Computed values

1. Na2CaCuBr5 [Cmc21]: r2SCAN+rVV10 ΔE(VB1–VB2) 0.00 eV
2. strontium bismuth scandium oxide (Sr2BiScO6) [R-3]: DFT (r2SCAN) ΔE(VB1–VB2) 0.03 eV
3. CsRbPdF6 [P3m1]: DFT (r2SCAN) ΔE(VB1–VB2) 0.00 eV
4. H6Li2N3Rb [Cmcm]: r2SCAN+rVV10 ΔE(VB1–VB2) 0.17 eV
5. C34H22F4 [P-1]: r2SCAN+rVV10 ΔE(VB1–VB2) 0.84 eV
6. Cs2ThUS6 [Fm-3m]: r2SCAN+rVV10 ΔE(VB1–VB2) 0.00 eV
7. La2N2Se [C2/c]: DFT (r2SCAN) ΔE(VB1–VB2) 0.15 eV
8. Br3ClPdRb2 [Amm2]: r2SCAN+rVV10 ΔE(VB1–VB2) 0.07 eV